Compound, Space group, Case, Functional, Δz of surface S (positive away from the slab center) [angstrom], Δz of surface Co (positive away from the slab center) [angstrom], Δz of surface Li (positive away from the slab center) [angstrom]
Li2CoGeS4, "Pc, no. 7", "(010) surface, terminated by LiCoS2 over S", r2SCAN meta-GGA, 0.12, -0.42, -0.12